Computed values

crystal  space group  case  method  result
HfTaWMo  Cmm2  on the lattice of TiTaWMo  r2SCAN  density of states within about 0.2 eV of the Fermi energy 0.876 states/eV per atom; mean Fermi velocity ⟨vF⟩ 4.764 10⁵ m/s; free-carrier plasma energy averaged over all directions 7.099 eV; directionally averaged resistivity–mean free path product 6.647 10⁻¹⁶ Ω m²
Ag2InGaSe2Te2  C2  -  r2SCAN  volume per atom 29.3 Å^3/atom
Ba2CaO3  Immm  -  DD-r²SCANH  theoretical Eg 4.35 eV
SrSnV2O8  P-3m1  -1.5% biaxial strain in the (11-20) plane  r2SCAN  strain energy per atom 2.690 meV per atom; average in-plane normal stress (+ tensile, − compressive) -1.881 GPa
InAg2Bi  Pm  at 8 GPa  r2SCAN  density of states within about 0.2 eV of the Fermi energy 0.323 states/eV per atom; mean Fermi velocity ⟨vF⟩ 9.056 10⁵ m/s
Cs2PbSeSO8  R3m  -  LDA  volume per atom 16.3 Å^3/atom
AgCuZnSiSe4  I-4  -  r2SCAN  lowest zone-centre optic mode frequency (negative when imaginary) 47.24 cm⁻¹
Sr2MgZnN  P4/mmm  -  rev-vdW-DF2  density of states within about 0.2 eV of the Fermi energy 0.677 states/eV per atom